Computed values

Q: What does r2SCAN meta-GGA give for a Zn atom (bonded to 3 O; to 4 O without the defect; 2.34 Å from the defect) at an O vacancy holding one H (charge +1; as H on metal; the missing O was bonded to 1 In, 1 Ga and 1 Zn; nearest metals Ga at 1.5 Å, Zn at 2.4 Å, In at 3.3 Å, Zn at 3.4 Å and Zn at 3.4 Å) in InGaZnO4 (amorphous, low density, 5.24 g/cm³) (remark: not checked against measurements; a learned potential made the glass; without the cell's charged background, about 0.2 eV higher per unit of positive charge; with the core hole its sign may differ)?
A: The Zn 1s binding energy shift in the initial-state approximation, relative to the Zn mean in the pristine film is 0.65 eV and the initial-state Zn 1s core-level binding energy shift relative to the same atom in the defect-free structure is 0.94 eV.